{"formula": "Si (100)–Ti₅Si₃ interface, with interfacial Li", "xc": "r2SCAN with HSE06 band edges", "remark": "this method failed its lab check", "n-type Schottky barrier [eV]": 0.29, "p-type Schottky barrier [eV]": 0.83}
{"formula": "Ge/Si(110) heterojunction with H incorporated interstitially at the interface", "case": "1.59×10¹⁴ cm⁻²", "xc": "HSE06 hybrid DFT", "E(interstitial in Si interior) − E(main interface site) [eV]": -0.04, "ΔE (interface interstitial minus main interface site) [eV]": 0.00, "E(interstitial in Ge interior) − E(main interface site) [eV]": -0.06}
{"formula": "Si–a-Si₀.₉Be₀.₁O₁.₉ interface", "xc": "r2SCAN meta-GGA", "remark": "a learned potential made the glass; this method failed its lab check", "gate dielectric density [g cm⁻³]": 2.239, "electronic dielectric constant of the gate insulator": 2.160}
{"formula": "Fm-3m PbSe(110) on C2/m CuNbO3(110)", "xc": "r2SCAN+rVV10 with HSE06 band edges", "valence band offset ΔEv (positive if lower in CuNbO₃) [eV]": 1.15}
{"formula": "IrO2 on Si(001)", "xc": "r2SCAN meta-GGA", "areal energy density of the interface [J m⁻²]": -4.37}
{"formula": "Ti₅Si₄ (101) on a Ca₃PN (110) substrate", "xc": "r2SCAN+rVV10", "minimum interfacial distance [angstrom]": 1.71, "interface dipole (ID) [eV]": 2.91}
{"formula": "Ta₂Se₃ (101̄) contact on tetragonal BaTiO₃ (110)", "xc": "r2SCAN+rVV10 with HSE06 band edges", "remark": "this method failed a lab check: a barrier's change between two metals on one substrate", "n-type Schottky barrier [eV]": 0.32, "p-type Schottky barrier [eV]": 2.96}
{"formula": "4H-SiC (0001̄)–VGe₂ interface", "xc": "r2SCAN meta-GGA", "areal energy density of the interface [J m⁻²]": 2.10}
{"formula": "Pb (111) in contact with LaPO₄ (001)", "xc": "r2SCAN+rVV10", "remark": "this method failed a lab check: a work of adhesion's change between two substrates", "separation work [J m⁻²]": 0.39, "interfacial work of adhesion (bounded above by 2γ of the metal) [J m⁻²]": 0.39, "equilibrium wetting angle θeq [deg]": 99}
{"formula": "Au (100) on a ZnAl₂Te₄ (100) substrate", "xc": "r2SCAN+rVV10", "remark": "this method failed a lab check: work of separation", "ideal work of separation (W_sep) [J m⁻²]": 0.97}
{"formula": "ZrSSe on PdSe2", "xc": "HSE06 with r2SCAN's spin-orbit shift", "calculated energy gap of PdSe₂ [eV]": 2.252, "calculated energy gap of ZrSSe [eV]": 1.376}
{"formula": "largely disordered Lu₃Pd/a-ZrO₂ interface, interfacial oxygen 2 nm⁻²", "xc": "r2SCAN meta-GGA", "remark": "a learned potential made the glass", "vacuum work function of the separated metal slab [eV]": 3.281, "work per unit area to separate the interface without relaxation [J m⁻²]": 5.077}
{"formula": "Ni₂In₃ (0001) on a Sb₂Te₃ (0001) substrate", "xc": "r2SCAN+rVV10", "minimum interfacial distance [angstrom]": 2.94, "interface dipole (ID) [eV]": -0.15}
{"formula": "LaYO3/BaSn0.25Hf0.75O3 heterostructure grown on BaSn0.25Hf0.75O3(001)", "xc": "a dielectric-dependent hybrid with spin–orbit coupling", "valence band offset ΔEv (positive if lower in BaSn0.25Hf0.75O3) [eV]": 0.464, "calculated energy gap of LaYO₃ [eV]": 6.897, "calculated energy gap of BaSn0.25Hf0.75O3 [eV]": 5.987}
{"formula": "largely disordered Cr₃Y/a-HfO₂ interface, interfacial oxygen 2 nm⁻²", "xc": "r2SCAN meta-GGA", "remark": "a learned potential made the glass", "vacuum work function of the separated metal slab [eV]": 3.380, "work per unit area to separate the interface without relaxation [J m⁻²]": 3.824}
{"formula": "SrAl₄O₇ (100) on a SrSb₂O₆ (112̄0) substrate", "xc": "r2SCAN+rVV10", "ideal work of separation (W_sep) [J m⁻²]": 1.58, "minimum interfacial distance [angstrom]": 1.83, "interface dipole (ID) [eV]": -1.52}